Calculated properties

Within r²SCAN-D4//ωB97X-D3(BJ), gaseous W(NH2)2 (name: diamidotungsten) (remark: not checked against measurements) is found to have an anion vertical detachment energy of 0.52 eV. gaseous Ir(EtCp)(CO) (name: carbonyl(ethylcyclopentadienyl)iridium) was studied in PBE0-D3(BJ)//ωB97X-D3(BJ) (remark: not checked against measurements), where its anion vertical detachment energy equals 1.72 eV. gaseous ScI (name: scandium monoiodide) was studied in PBE0-D3(BJ)//ωB97X-D3(BJ) (remark: not checked against measurements; probably a little low, as the bonds to iodine come out too short), where its anion vertical detachment energy equals 1.21 eV. Within CCSD(T)//ωB97X-D3(BJ), gaseous SiHMe2Cl (name: chlorodimethylsilane) (remark: not checked against measurements; the ion is at best metastable) is found to have an anion vertical detachment energy of 1.75 eV. gaseous TiCl4(OH2) (name: aquatetrachlorotitanium) was studied in ωB97M-V//ωB97X-D3(BJ) (remark: not checked against measurements; far from the other functionals), where its anion vertical detachment energy equals 3.64 eV. Within ωB97M-V//ωB97X-D3(BJ), gaseous TaI5 (name: tantalum pentaiodide) (remark: not checked against measurements; unsure, as CCSD(T) disagrees; probably a little low, as the bonds to iodine come out too short) is found to have an anion vertical detachment energy of 3.31 eV. Within B2GP-PLYP-D3(BJ)//ωB97X-D3(BJ), gaseous AuCl(PMe3) (name: chloro(trimethylphosphine)gold) (remark: not checked against measurements; the ion is at best metastable) is found to have a vertical photodetachment energy of the anion (loosely associated fragments) of 2.60 eV. gaseous WCp(NO) (name: (cyclopentadienyl)(nitrosyl)tungsten) was studied in ωB97M-V//ωB97X-D3(BJ) (remark: not checked against measurements; spin-contaminated), where its anion vertical detachment energy equals 1.50 eV.